When C14H22Cl2Cu2N4O2 in #2 (at 4 GPa) is calculated with rVV10, the lowest Γ-point phonon frequency excluding acoustic modes (imaginary reported as negative) is 21.55 cm-1.

We ran DD-r²SCANH on Cd3Be2Te5 in Imm2 and found that its theoretical band gap Eg is 2.42 eV.

When LaPd4Zn in #65 is calculated with SevenNet-0 (machine-learned potential) (remark: without LO-TO splitting), the highest Γ-point phonon frequency is 229 cm-1.

When YHf4Ni5 in #123 is calculated with PET-OMat-S (machine-learned potential), the lowest Γ-point phonon frequency excluding acoustic modes (imaginary reported as negative) is 32.45 cm-1.

When Ti3S4SeTe in P3m1 (at 8 GPa) is calculated with r²SCAN+D3(BJ), the cell length a is 3.365 Å, the cell parameter along the c axis is 16.55 Å, the ρ is 4.895 g cm⁻³, the mean NN distance is 2.441 Å, the minimum first-shell coordination distance d_min of S is 2.387 Å and the first-shell S bond distance (max.) is 2.399 Å.

We ran rSCAN on GaAlSTeSe in #1 (-1.5% biaxial strain in the (100) plane) and found that its electron effective mass is 0.32 m₀.

When La6BiSe8 in Fm-3m is calculated with PBEsol+U, the DOS near EF (about ±0.4 eV) is 0.533 states/eV per atom.

We ran DFT-PBEsol on SrPbIn2Al2Te8 in P422 and found that its c13 is 14.91 GPa, its c33 is 65.15 GPa, its c44 is 14.96 GPa, its Poisson's ratio (Hill) is 0.261, its isotropic aggregate VP is 2.900 km/s and its isotropic aggregate VS is 1.649 km/s.

When titanium tritelluride in #11 (+3% uniaxial strain along [100]) is calculated with r²SCAN+D3(BJ), the cell volume per atom is 27.7 Å³/atom.

We ran PBEsol+DMFT on Ta2W3Ti2 in #166 (on the lattice of Ta2W3Mo2) and found that its maximum long-time d-shell magnetic moment in the paramagnetic phase is 0.166 Bohr magnetons, its maximum instantaneous local moment of a d shell is 1.611 Bohr magnetons and its mass enhancement factor is 1.062.

We ran DD-r²SCANH on C24H12B2N4S4 in #2 (remark: doubtful: the k-mesh, or the interpolation on it, may be too coarse) and found that its theoretical band gap Eg is 1.61 eV.

When Ga6TeSe2S3 in P3m1 (+1.5% uniaxial strain along [1-100]) is calculated with HSE06+D3, the mean strain normal to the load axis is -0.356 %.

When Al3PAs2 in #71 is calculated with DFT (r2SCAN), the DOS near EF (about ±0.2 eV) is 0.323 states/eV per atom.

We ran DFT-PBE on Y2MnB2C2 in Ibam and found that its cell length a is 7.903 Å, its unit-cell edge length b is 9.786 Å and its cell parameter along the c axis is 5.238 Å.

We ran HSE06+D3 on chlorogermane in #36 and found that its theoretical band gap Eg is 6.14 eV.

We ran DFT (r2SCAN) on Pt3Cu5 in #99 (on the lattice of Ni3Cu5) and found that its theoretical band gap Eg is 0.00 eV.

When BaZrSn2O6 in #99 is calculated with hybrid DFT (HSE06) (remark: doubtful), the hole conductivity effective mass (directional harmonic mean) is 1.087 m₀.

We ran PBEsol+DMFT on Co4Ni in #71 (-1% biaxial strain in the (100) plane) and found that its maximum long-time d-shell magnetic moment in the paramagnetic phase is 0.755 Bohr magnetons, its maximum instantaneous local moment of a d shell is 1.602 Bohr magnetons and its mass enhancement factor is 2.107.

When BTe3O3F15 in P63/m (+3% biaxial strain in the (0001) plane) is calculated with PBEsol+D3(BJ), the electron effective mass is 2.01 m₀.

We ran DFT-PBEsol on ZnTiGeO5 in #15 and found that its cell volume per atom is 12.1 Å³/atom.

We ran DFT-PBEsol on K2SiAsP in #46 (-0.8% uniaxial strain along [001]) and found that its theoretical band gap Eg is 1.06 eV.

We ran vdW-DF-cx on NbMoB2 in #38 and found that its DOS near EF (about ±0.2 eV) is 0.392 states/eV per atom and its average electron speed at the Fermi level is 5.489 10⁵ m/s.

When LiBiO2 in #129 is calculated with MGGAC, the onset of the high-absorption region (α ≥ 10/μm) is 1.562 eV, the R at 589 nm is 21.79 %, the optical constant n at 589 nm is 2.463, the absorption index k at 589 nm is 0.777, the optical constant n at 193 nm is 2.213 and the absorption index k at 193 nm is 1.276.

We ran DFT-PBEsol on calcium carbide in #2 (started as P-1 (form 2)) and found that its relative energy vs. the I4/mmm polymorph is 1.99 meV per atom.